First-principles data

GGA-PBEsol gives F at the coincidence boundary between W (001) and TiN (001) (one solute atom per 0.80 nm², matched at 8:9 surface cells, rotated by 45°, TiN strained by -0.2% and -0.2%) (remark: the same calculation in r2SCAN missed its lab check; an idealized interface, with no sites tried inside the TiN) a change in ideal work of separation per segregant atom, Rice-Wang thermodynamic model, segregant on the TiN fracture surface (negative if embrittling) of -1.49 eV.
GGA-PBEsol gives S substituting for Si at the Σ5 (310)[001] symmetric tilt grain boundary in fluorite NiSi2 (one solute atom per 0.92 nm²) (remark: not checked against measurements; the fracture surfaces are metastable; the cut leaves faces that lie above the crystal's plain ones) a ΔW_sep per solute atom (Rice-Wang), solute at the most stable site of either fracture surface, negative for embrittlement of -1.53 eV.
RPBE gives interstitial F at the Σ7 (321)[-111] symmetric tilt grain boundary in CsCl-type RuAl (one solute atom per 1.00 nm²) (remark: not checked against measurements) a Rice-Wang change in work of separation per solute atom, solute left in its as-cleaved position (negative if embrittling) of -2.45 eV.
GGA-PBEsol gives Re-doped Σ11 (113)[11̄0] symmetric tilt grain boundary in bcc Mo (one solute atom per 0.99 nm²) (remark: only its sign in r2SCAN was checked against measurements) a ΔW_sep per solute atom (Rice-Wang), solute at the most stable site of either fracture surface, negative for embrittlement of 0.33 eV.
GGA-PBEsol gives interstitial B solute at the symmetric tilt grain boundary of C11b MoSi₂ with boundary plane (114) and tilt axis [11̄0] (one solute atom per 0.81 nm²) (remark: not checked against measurements; the fracture surfaces are metastable) a Rice-Wang change in work of separation per solute atom, solute left in its as-cleaved position (negative if embrittling) of -0.30 eV.
GGA-PBEsol predicts that Cl substituting for Cu at the (112)[1-10] symmetric tilt grain boundary in θ-CuAl2 (one solute atom per 0.83 nm²) (remark: not checked against measurements; the fracture surfaces are metastable) has a ΔW_sep per solute atom (Rice-Wang), solute at the most stable site of either fracture surface, negative for embrittlement of -3.00 eV.
RPBE gives interstitial N at the coincidence interface of Si-terminated CoSi2(111) with Ti(0001) (one solute atom per 0.86 nm², matched at 7:12 surface cells, rotated by 10.9°, Ti strained by -2.2% and -2.2%) (remark: the same calculation in r2SCAN missed its lab check; an idealized interface, with no sites tried inside the Ti; the partner has distorted; the fracture surfaces are metastable; the interface was relaxed in a higher electronic state; the conductor would break within itself first) a change in ideal work of separation per segregant atom, Rice-Wang thermodynamic model, segregant on the CoSi₂ fracture surface (negative if embrittling) of 4.10 eV.
r²SCAN predicts that silicon at the Σ9 (221)[11̄0] symmetric tilt grain boundary in fcc rhodium (one solute atom per 0.87 nm²) (remark: only its sign was checked against measurements; the host has moments that may be an artifact) has a ΔW_sep per solute atom (Rice-Wang), solute at the most stable site of either fracture surface, negative for embrittlement of -0.42 eV and a Δ(2γ_int), solute at its most stable site on either fracture surface of -0.08 J/m².
GGA-PBEsol predicts that Zr segregant at the N-terminated Cu(111)/TiN(111) coincidence interface (one solute atom per 0.66 nm², matched at 4:3 surface cells, rotated by 30°, TiN strained by -2.4% and -2.4%) (remark: the same calculation in r2SCAN missed its lab check; an idealized interface, with no sites tried inside the TiN; the two sides sheared, so it depends on the coverage) has a Rice-Wang strengthening energy per solute atom (positive = strengthening, negative = embrittling), solute remaining on the Cu surface of 2.45 eV.
r²SCAN predicts that Co at the coincidence interface of Mo(110) with Ti-terminated TiN(111) (one solute atom per 0.98 nm², matched at 14:13 surface cells, rotated by 0.8°, TiN strained by 0.2% and -2.7%) (remark: this method missed its lab check; an idealized interface, with no sites tried inside the TiN) has a Rice-Wang strengthening energy per solute atom (positive = strengthening, negative = embrittling), solute remaining on the Mo surface of -0.18 eV and an areal change in interface separation energy caused by the solute, solute left on the Mo surface of -0.03 J/m².
r²SCAN gives As substituting for Si at the Σ9 (221)[1-10] symmetric tilt grain boundary in fluorite CoSi2 (one solute atom per 1.27 nm²) (remark: not checked against measurements) a ΔW_sep per solute atom (Rice-Wang), solute at the most stable site of either fracture surface, negative for embrittlement of -1.13 eV, a Δ(2γ_int), solute at its most stable site on either fracture surface of -0.14 J/m² and a free-surface segregation energy ΔE_seg^FS in CoSi₂, relative to the solute on a substitutional bulk site, for the most stable site on either fracture surface (negative = segregation favored) of -1.42 eV.
RPBE predicts that zirconium at the Σ9 (221)[11̄0] symmetric tilt grain boundary in fcc copper (one solute atom per 0.77 nm²) (remark: only its sign in r2SCAN was checked against measurements) has a ΔW_sep per solute atom (Rice-Wang), solute at the most stable site of either fracture surface, negative for embrittlement of 0.47 eV.
RPBE gives Ti at the Σ13 (314̄0)[0001] symmetric tilt grain boundary in hcp Ru (one solute atom per 0.83 nm²) (remark: only its sign in r2SCAN was checked against measurements; the host has moments that may be an artifact) a Rice-Wang change in work of separation per solute atom, solute left in its as-cleaved position (negative if embrittling) of 0.19 eV.
RPBE predicts that N at the Ru(0001)/Si-terminated 3C-SiC(111) coincidence interface (one solute atom per 0.76 nm², matched at 4:3 surface cells, rotated by 30°, SiC strained by 1.4% and 1.4%) (remark: the same calculation in r2SCAN missed its lab check; an idealized interface, with no sites tried inside the SiC; includes a transfer of charge that parted faces wouldn't have) has a change in ideal work of separation per segregant atom, Rice-Wang thermodynamic model, segregant on the SiC fracture surface (negative if embrittling) of -1.28 eV.
r²SCAN gives Ti substituting for Rh at the Σ3 (112)[1-10] symmetric tilt grain boundary in CsCl-type RhAl (one solute atom per 0.87 nm²) (remark: not checked against measurements) a ΔW_sep per solute atom (Rice-Wang), solute at the most stable site of either fracture surface, negative for embrittlement of -0.84 eV, a Δ(2γ_int), solute at its most stable site on either fracture surface of -0.15 J/m² and a free-surface segregation energy ΔE_seg^FS in RhAl, relative to the solute on a substitutional bulk site, for the most stable site on either fracture surface (negative = segregation favored) of -1.52 eV.
RPBE gives Ru_Ni at the Σ5 (310)[001] STGB of CsCl-type NiAl (one solute atom per 0.78 nm²) (remark: not checked against measurements) a Rice-Wang change in work of separation per solute atom, solute left in its as-cleaved position (negative if embrittling) of 0.53 eV.